Calculated properties

[DFT (PBEsol)] intermetallic Sc4PtNi2Au (space group R-3m): bulk modulus = 127 GPa
[DFT (PBEsol)] intermetallic Ti3Co (space group Imm2): bulk modulus = 131 GPa
[DFT (PBEsol)] CsBrF (space group I4/mmm): bulk modulus = 20 GPa
[DFT (PBEsol)] CaScZnGa (space group F-43m): bulk modulus = 59 GPa
[hybrid DFT (HSE06)] Rb2PdCl3I (space group Amm2): bulk modulus = 10 GPa
[DFT (PBEsol)] Zr3Fe2Au (space group P4/mmm): bulk modulus = 159 GPa
[DFT (PBEsol)] NiCu2Si (nickel copper silicide) (space group I-4m2): bulk modulus = 194 GPa
[PET-OMAD-S (machine-learned potential)] Al5Ga3P4As4 (space group Cm): bulk modulus = 66 GPa
[DFT (r2SCAN)] SiSO (space group I2_12_12_1): bulk modulus = 35 GPa
[MACE-MPA-0 (machine-learned potential)] intermetallic ScNiPt3Au (space group R3m): bulk modulus = 165 GPa
[MACE-MPA-0 (machine-learned potential)] intermetallic Zr4Cu4AlGa3 (space group P-43m): bulk modulus = 95 GPa
[EAM (force field)] TiAu2Cu (space group P4/mmm) (remark: doubtful: it relaxed to a cell whose proportions differ from the given one's by over 8%): bulk modulus = 120 GPa
[MACE-MPA-0 (machine-learned potential)] Zr5Se5O3 (space group Cm): bulk modulus = 62 GPa
[DFT (PBEsol)] Ag3GeS4 (space group Pmn2_1): bulk modulus = 67 GPa
[PET-OMat-S (machine-learned potential)] intermetallic BaCaBi (space group P4/nmm): bulk modulus = 22 GPa
[DFT (PBEsol)] intermetallic Mg3AuZn8 (space group R3m): bulk modulus = 85 GPa
[DFT (r2SCAN)] K2TeI2Br2 (space group Fmmm): bulk modulus = 11 GPa
[PET-OMAD-S (machine-learned potential)] Zr3In2Al (space group P4/mmm): bulk modulus = 101 GPa
[PET-MAD-S 1.6 (machine-learned potential)] Y2Ag2Mg2Ga (space group Cm): bulk modulus = 61 GPa
[PET-OMat-S (machine-learned potential)] intermetallic Au3In3Sn (space group R-3): bulk modulus = 52 GPa
[PET-OMat-S+D3(BJ) (machine-learned potential)] As4Se3SBr4 (space group Cm): bulk modulus = 22 GPa
[PET-OMAD-S (machine-learned potential)] Ca2Sn2AsP (space group P4mm): bulk modulus = 46 GPa
[DFT-LDA] MgPt3O8 (magnesium platinum oxide) (space group R-3m): bulk modulus = 80 GPa
[PET-OMat-S (machine-learned potential)] HfTi3Ir2Al16 (space group I4mm): bulk modulus = 111 GPa
[PET-OMat-S (machine-learned potential)] ZrTi2Pt4Si4 (zirconium titanium platinum silicide) (space group Imm2): bulk modulus = 179 GPa
[PET-OMat-S (machine-learned potential)] Al8SiCN4S2 (space group Amm2): bulk modulus = 123 GPa
[rVV10] TaTe5 (tantalum telluride) (space group Cmcm): bulk modulus = 28 GPa
[PET-OMat-S (machine-learned potential)] Cd2Zn2S3Te (space group R3m): bulk modulus = 51 GPa
[PET-OMAD-S+D3(BJ) (machine-learned potential)] Sb2STe2 (space group P2/m): bulk modulus = 46 GPa
[DFT (PBEsol)] Sr2TaNO3 (space group Cmcm): bulk modulus = 138 GPa
[PET-MAD-S 1.6+D3(BJ) (machine-learned potential)] NaLi2AgI4 (sodium lithium silver iodide) (space group I-42m): bulk modulus = 18 GPa
[Stillinger-Weber (force field)] Cd2HgSSe2 (space group Cmc21): bulk modulus = 57 GPa